First-principles data

Experimentally, Fe2O3 (maghemite) has a saturation magnetisation of 0.52 T. Experimentally, Fe2O3 (α, corundum, R-3c) has an ordered moment of 5 μB (for Fe, approximate, neutron diffraction). When Fe2O3 (space group C2/m) is calculated with r²SCAN+U, the highest magnetic moment on any atom is 3.81 μB, the magnetization is 0.00 T and the energy by which FM order is favored over the best competing order is -249.8 meV per magnetic atom.
When the ordered K₀.₅Na₀.₅AlSb₄(001) surface (space group Pmn2₁) is calculated with r²SCAN+rVV10, the specific surface energy is 0.53 J/m^2.